## TiNbGe in I4/mmm
PBEsol results
electronic DOS in a window of about ±0.2 eV centered on the Fermi energy: 0.568 states/eV per atom
GH: 44.40 GPa
Young's modulus E in the Hill approximation: 121.5 GPa
polarization-averaged intraband plasma energy: 4.295 eV
Drude plasma frequency for light polarized in the basal plane: 4.715 eV
Drude plasma energy ħω_p along the c axis: 3.297 eV

## Ga₄NAs₃ in Amm2, No. 38, on the lattice of Al4NAs3
HSE03 results
electronic DOS in a window of about ±0.2 eV centered on the Fermi energy: 0.075 states/eV per atom